Calculated properties

According to PBEsol, a (100) surface slab of PtSi (platinum monosilicide) (ca. 8 Å thick, outermost silicon exchanged for germanium) has an average distance from each atom to its closest neighbor of 2.431 angstrom, a thickness d from the bottommost to the topmost atom of 7.699 angstrom and a substituent–host nearest-neighbor distance in the film of 2.495 angstrom.
According to r2SCAN, a substitutional tantalum impurity at the molybdenum site (Ta_Mo) in orthorhombic W6Mo in Fmmm, #69 (25% Ta doping) has a length of lattice vector a of 3.171 angstrom, a unit-cell edge length b of 4.482 angstrom, a cell parameter along the c axis of 31.40 angstrom, an average distance from the dopant site to its 8 nearest neighbors of 2.757 angstrom and a per-atom volume change ΔV/V0 of 0.380 %.
At the r2SCAN level, the (010) surface of orthorhombic In2BPAs2 in Imm2, #44 (film thickness 7.8 Å) shows a density of states N(E) averaged over approximately EF ± 0.2 eV of 0.121 states/eV per atom.
At the TPSS level, AlBN2 in R3m shows a calculated largest energy gap near the Fermi level of 3.218 eV and a calculated HOMO-LUMO energy gap ΔEHL of 3.218 eV.